First-principles data

| Compound | Symmetry | System | Functional | Result |
|---|---|---|---|---|
| YCrNi6 | P4/mmm, #123 | - | PET-OMat-S (machine-learned potential) | energy of formation -0.1 eV/atom |
| NiTaF6 | P4/mmm, #123 | P4/mmm ordered phase, 33% dissimilar pairs | HSEsol | largest spin moment on one atom 1.817 μB |
| Ni2PdAl | P4/mmm, #123 | - | DFT-r2SCAN | density of states within about 0.2 eV of the Fermi level 0.624 states/eV per atom; mean Fermi velocity 3.199 10⁵ m/s; spin polarisation near the Fermi level -65.98 %; shear modulus (Hill average) 87.60 GPa; Young's modulus (Hill average) 228.3 GPa; elastic constant C11 257.6 GPa |
| HfCuSiAs | P4/nmm, #129 | [001], [100] shear strain component = +1.5% | DFT-r2SCAN | density of states within about 0.2 eV of the Fermi level 0.158 states/eV per atom; energy relative to the unstrained cell 0.825 meV/atom; shear stress 1.131 GPa |